First-principles data

## Ti-Ni-Ag compound Ti4NiAg [Cmmm]
SevenNet-0 (machine-learned potential) results
frequency of the lowest Γ-point optical mode (negative values denote imaginary frequencies): 48.11 cm^-1

## NiAs-type CuSn [P6_3/mmc], +2.4% biaxial (10-10) strain at constant perpendicular cell length
r²SCAN results
frequency of the lowest Γ-point optical mode (negative values denote imaginary frequencies): 96.05 cm^-1

## Ca2CdO3 [Immm]
SevenNet-l3i5 (machine-learned potential) results
frequency of the lowest Γ-point optical mode (negative values denote imaginary frequencies): -156.6 cm^-1

## ordered AlAs0.25Sb0.75 [Amm2], at a pressure of 3 GPa
r²SCAN results
frequency of the lowest Γ-point optical mode (negative values denote imaginary frequencies): 49.12 cm^-1
mean κ_lat (T = 300 K): 40.20 W/(m K)
average lattice thermal conductivity of the isotopically pure crystal at 300 K: 41.05 W/(m K)

## Ta-Mo-Ru-Pt compound TaMoRu3Pt3 [P-6m2]
PET-OMAD-S (machine-learned potential) results
frequency of the lowest Γ-point optical mode (negative values denote imaginary frequencies): 101.3 cm^-1

## ordered Ga0.75Al0.25P0.75Sb0.25 [R3m]
PET-OMat-S (machine-learned potential) results
frequency of the lowest Γ-point optical mode (negative values denote imaginary frequencies): 46.46 cm^-1

## stannite Cu2GeHgS4, (110) plane strained biaxially by -0.5%
PET-OMAD-S (machine-learned potential) results
frequency of the lowest Γ-point optical mode (negative values denote imaginary frequencies): 40.44 cm^-1

## Mg-Zr-Ni compound MgZrNi2 [P4/mmm]
SevenNet-l3i5 (machine-learned potential) results
frequency of the lowest Γ-point optical mode (negative values denote imaginary frequencies): 113.4 cm^-1

## palladium gold germanide (Pd4Au4Ge) [I4/mmm]
PET-OMat-S (machine-learned potential) results
frequency of the lowest Γ-point optical mode (negative values denote imaginary frequencies): 61.79 cm^-1

## AsBaHHg [P4/nmm], -1.5% biaxial (001) strain at constant perpendicular cell length
PBEsol results
frequency of the lowest Γ-point optical mode (negative values denote imaginary frequencies): 42.51 cm^-1

## thallium cadmium rhodium chloride (TlCdRhCl6) [P312], (10-10) plane strained biaxially by -1%
PBEsol results
frequency of the lowest Γ-point optical mode (negative values denote imaginary frequencies): 28.24 cm^-1

## Mo-Rh compound MoRh [P-6m2]
PET-MAD-S 1.6 (machine-learned potential) results
frequency of the lowest Γ-point optical mode (negative values denote imaginary frequencies): 156.1 cm^-1